Computed values

An O atom (bonded to 2 Ge at 1.73 Å with an angle of 154°; 4.9 Å into the amorphous GeO2 from the interface) in a stack of (001)Ge/GeO₂ structure (model no. 2) was studied in r2SCAN ΔSCF on HSE06 geometries (remark: atoms' shifts narrowly missed their lab check; one small model of the interface), where its O 1s binding energy shift relative to the average inside the amorphous GeO₂ equals 0.12 eV. Within ωB97M-V//ωB97X-D3(BJ), the gas-phase dissociation Rh(iPr-amd)(CO)2 → Rh(CO)2 + iPr-amd (iPr-amd: N,N'-diisopropylacetamidinato) (remark: not checked against measurements) is found to have a bond dissociation energy D_0 of 3.95 eV. Within r2SCAN+rVV10, wurtzite Ga0.75Sc0.25N with Al on 33.3% of the cation sites (stress-free, one quasi-random Ga20Al16Sc12N48 cell) (remark: not checked against measurements) is found to have a thickness-mode electromechanical coupling coefficient kt² of 10.5 %. the reaction C2H4* → CH2CH* + H* on Ir(111) precovered with 3.9 C per nm² (1.03 nm² cell) was studied in RPBE//rev-vdW-DF2 (remark: the layer rearranges into a lower form than its reference; the search may have missed a lower arrangement of the layer), where its transition-state energy relative to the separately adsorbed products equals 0.35 eV. oxygen vacancy in low-density amorphous InGaZnO₄ (5.24 g/cm³) (mean over 5 sites with 1 In + 1 Ga + 1 Zn around the O site, Fermi level at the conduction band minimum, against ½O2) was studied in hybrid DFT (HSE06) (remark: a learned potential made the glass; not checked against measurements), where its formation energy in charge state 0 equals 3.33 eV. Sc-doped wurtzite GaN with Sc on 50% of cation sites ((0001) thin film, in-plane biaxial strain -1%, one Ga₂₄Sc₂₄N₄₈ quasirandom supercell, homogeneous ferroelectric switching along the path through the planar h-BN-like configuration) was studied in DFT-LDA (remark: not checked against measurements), where its energy barrier for polarization reversal equals 200.5 meV per formula unit and its reaction energy of polarization switching, E_final − E_initial, without dopant rearrangement equals 1.4 meV per formula unit. A surface Ru atom (bonded to 6 Al and 4 Ru, and to Cl and Mo of the adsorbate; 0.2 Å above the adsorbate-free surface's top heavy atom) beside reacted MoOCl4 (split into Cl3MoO (on Al and Ru) and Cl (on Al and Ru)) on clean RuAl(110) (areal coverage of 1.00 per square nanometer) was studied in r2SCAN ΔSCF on r2SCAN+rVV10 geometries (remark: its lab check passed, but had no case like this; other products may be lower), where its ruthenium 3d5/2 core-electron binding energy shift (ΔCEBE) from the same level in the substrate equals 0.23 eV, its Ru 3d5/2 CLS in the initial-state approximation, relative to the substrate peak equals 0.30 eV and its screening component of the substrate-referenced ruthenium 3d5/2 binding-energy shift equals -0.07 eV. rhombohedral Al₂O₃ (R-3c, No. 167) (corundum-type, uniaxial strain ⊥ (11-20), laterally clamped) was studied in DFT (r2SCAN), where its ρv² of the slowest elastic wave at 9% elongation equals 60.2 GPa and its ρv² of the slowest elastic wave at 12% elongation equals 27.6 GPa.